Calculated properties

Within PET-MAD-S 1.6 (machine-learned potential), orthorhombic NaGaTe₂ in #66 is found to have a volume per atom of 32 Å³/atom.

Within HSE03, tetragonal Ni₅Co₂Sn in #139 (at 10 GPa) (remark: doubtful) is found to have a volume per atom of 11 Å³/atom.

Within rVV10, monoclinic Sn₃HfSSe₇ in #8 (-0.5% uniaxial strain along [010]) is found to have a volume per atom of 27 Å³/atom.

TaMo3S8 in Imm2 was studied in r2SCAN+D3(BJ), where its volume per atom equals 18 Å³/atom.